Computed values

an NbOI2-type monolayer of NbOBr2, at +2% biaxial strain, relaxed from a polar start
functional: DFT (PBEsol)
remark: the same calculation in r2SCAN+rVV10 missed its lab check
polar displacement of the metals along the metal-oxygen chain axis: 0.169 Å